At the HSE06 on r2SCAN geometries level, an In atom (with a share of the trapped electrons; neighbours O at 2.14, 2.17, 2.19 and 2.54 Å; nearest metal Ga at 2.62 Å; 1.91 Å from the defect) at an O vacancy (charge 0; the missing O was bonded to 2 In and 1 Ga; nearest metals Ga at 1.9 Å, In at 1.9 Å, In at 2.4 Å, Zn at 3.3 Å and Zn at 3.4 Å) in low-density amorphous InGaZnO4 (4.75 g/cm³) (remark: such values missed their lab check, which had only other elements; a learned potential made the glass; the structure isn't a minimum in HSE06; the sign means little, as η is near 1) shows a ¹¹⁵In NQCC (C_Q) of -250 MHz and a quadrupolar asymmetry parameter η_Q of 1.